Heusler Co2MnGa (Fm-3m), Re atom occupying a Mn lattice site (Re_Mn), doped with 25% rhenium
functional: HSE
mean density of states in a window of roughly ±0.4 eV centred on EF: 0.378 states/eV per atom
spin polarization near the Fermi level: -56.44 %
total magnetization of the cell: 26.14 μ_B
largest on-site spin moment: 4.031 μ_B

HfPt2Ni (P4/mmm), Au atom occupying a Ni lattice site (Au_Ni), doped with 12.5% gold
functional: HSEsol
mean density of states in a window of roughly ±0.4 eV centred on EF: 0.311 states/eV per atom

Pt4Ni3 (R3), neutral Ni monovacancy (V_Ni), 28 atoms per supercell
functional: r2SCAN+rVV10
mean density of states in a window of roughly ±0.4 eV centred on EF: 1.038 states/eV per atom
spin polarization near the Fermi level: -49.75 %
total magnetization of the cell: 15.65 μ_B
largest on-site spin moment: 1.038 μ_B

HfTa3V8 (P3m1), neutral vanadium-on-Ta antisite defect (next to 1 Hf, 3 Ta and 12 V), 36 atoms per supercell
functional: SOGGA
mean density of states in a window of roughly ±0.4 eV centred on EF: 1.256 states/eV per atom

La2Ni3AgSi4 (P-4m2)
functional: HSE03
mean density of states in a window of roughly ±0.4 eV centred on EF: 0.406 states/eV per atom

In7N3P3As (Cm)
functional: r²SCAN
mean density of states in a window of roughly ±0.4 eV centred on EF: 0.035 states/eV per atom

HfTa2Si2 (P4/mbm), neutral Ta monovacancy (V_Ta), 30 atoms per supercell
functional: GGA-PBEsol
mean density of states in a window of roughly ±0.4 eV centred on EF: 0.356 states/eV per atom

YNiAl5 (P4/mmm)
functional: MS-PBEl
mean density of states in a window of roughly ±0.4 eV centred on EF: 0.325 states/eV per atom

NbS (P3m1), Si substituting for Nb, 1 in 18
functional: GGA-PBEsol
mean density of states in a window of roughly ±0.4 eV centred on EF: 0.575 states/eV per atom

MgY2Ni (P4/mmm), Al atom occupying a Ni lattice site (Al_Ni), doped with 25% aluminum
functional: LDA
mean density of states in a window of roughly ±0.4 eV centred on EF: 0.870 states/eV per atom

CuTi2Te4 (I4_1/amd), Cr atom occupying a Cu lattice site (Cr_Cu), on 1 of 4 sublattice sites
functional: GGA-PBEsol
mean density of states in a window of roughly ±0.4 eV centred on EF: 0.670 states/eV per atom
spin polarization near the Fermi level: 39.71 %
total magnetization of the cell: 8.036 μ_B
largest on-site spin moment: 3.570 μ_B

Ir8Rh4Co4Al15Ga (R3m)
functional: r2SCAN+SOC
mean density of states in a window of roughly ±0.4 eV centred on EF: 0.366 states/eV per atom

Nb3Si2 (P4/mbm), Fe atom occupying a Nb lattice site (Fe_Nb) (4-fold site), doped with 8.33% iron
functional: GGA-PBEsol
mean density of states in a window of roughly ±0.4 eV centred on EF: 0.564 states/eV per atom
spin polarization near the Fermi level: -12.52 %
total magnetization of the cell: 2.202 μ_B
largest on-site spin moment: 2.077 μ_B

RhCo7 (P-6m2)
functional: GGA-PBEsol
mean density of states in a window of roughly ±0.4 eV centred on EF: 1.103 states/eV per atom
spin polarization near the Fermi level: -28.05 %
largest on-site spin moment: 1.743 μ_B

LaYAgZn (P4mm), neutral Y monovacancy (V_Y), 32 atoms per supercell
functional: HSEsol
mean density of states in a window of roughly ±0.4 eV centred on EF: 0.703 states/eV per atom

Au2AgAlTe4 (I-42m), Mn atom occupying an Au lattice site (Mn_Au), on 1 of 8 sublattice sites
functional: GGA-PBEsol
mean density of states in a window of roughly ±0.4 eV centred on EF: 0.491 states/eV per atom
spin polarization near the Fermi level: 6.51 %
total magnetization of the cell: 3.9 μ_B
largest on-site spin moment: 3.966 μ_B